{"formula": "Tl3WO3F3", "sg": "R3", "case": "at 2 GPa", "xc": "DD-r2SCANH", "calculated band gap [eV]": 5.08}
{"formula": "Co4CrHf5", "sg": "P4/mmm, No. 123", "xc": "HSE", "calculated band gap [eV]": 0.00}
{"formula": "Al3CoNi8Ti4", "sg": "P4/mmm, No. 123", "case": "pressure: 8 GPa", "xc": "r2SCAN+rVV10", "calculated band gap [eV]": 0.00}
{"formula": "AgCo3Ti8", "sg": "P4/mmm, No. 123", "xc": "r²SCAN", "calculated band gap [eV]": 0.00}
{"formula": "Al3GaInP5", "sg": "R3m, No. 160", "xc": "PBEsol0", "calculated band gap [eV]": 2.42}
{"formula": "AsBa2BiO6", "sg": "Fm-3m, No. 225", "xc": "DD-PBE0", "calculated band gap [eV]": 2.70}
{"formula": "Au3Bi3SeTe5", "sg": "Cm, No. 8", "xc": "HSE", "remark": "doubtful: the cells may differ in a second way, such as a distortion that only some of them made, so their differences needn't come from the stated change", "calculated band gap [eV]": 0.54}
{"formula": "Ca3MgMo4O16", "sg": "C2, No. 5", "xc": "HSE", "calculated band gap [eV]": 4.15}